Ba(OH)2·H2O in Pmc21 was studied in HSE06, where its theoretical smallest direct gap equals 6.21 eV and its theoretical SOC-corrected band gap equals 6.14 eV.
Within HSE06, C10H10Cl2O3 in P21 is found to have a theoretical smallest direct gap of 5.03 eV and a theoretical SOC-corrected band gap of 5.01 eV.
Within HSE06, In2MnO5 in Pnma is found to have a theoretical smallest direct gap of 2.63 eV.
Within HSE06, SnCdNa2Se2S2 in C2 is found to have a theoretical smallest direct gap of 2.46 eV, a theoretical SOC-corrected band gap of 2.38 eV and a theoretical smallest direct gap including spin–orbit coupling (SOC) of 2.39 eV.
anhydrite III (calcium sulfate) in P6422 was studied in HSE06, where its theoretical smallest direct gap equals 7.60 eV and its theoretical SOC-corrected band gap equals 7.60 eV.
YTmRb2Se4 in P2/m was studied in HSE06 (remark: 4f levels left out), where its theoretical smallest direct gap equals 2.75 eV.
Within HSE06, TlGaSiO4 in P31c is found to have a theoretical smallest direct gap of 5.37 eV, a theoretical SOC-corrected band gap of 5.10 eV and a theoretical smallest direct gap including spin–orbit coupling (SOC) of 5.17 eV.
Na2Ag2CuCl6 in C2/m was studied in r²SCAN, where its theoretical smallest direct gap equals 0.41 eV.
Al4AgSe7 in Pmn21 was studied in HSE06, where its theoretical smallest direct gap equals 0.36 eV.
InIrSe3 in R-3 was studied in HSE06, where its theoretical smallest direct gap equals 1.12 eV, its theoretical SOC-corrected band gap equals 0.75 eV and its theoretical smallest direct gap including spin–orbit coupling (SOC) equals 0.96 eV.
Within r2SCAN+rVV10, PbCaNa2Cl6 in R3 is found to have a theoretical smallest direct gap of 4.73 eV and a theoretical SOC-corrected band gap of 4.01 eV.
RuBiO5 in P1 was studied in HSE06, where its theoretical smallest direct gap equals 1.26 eV.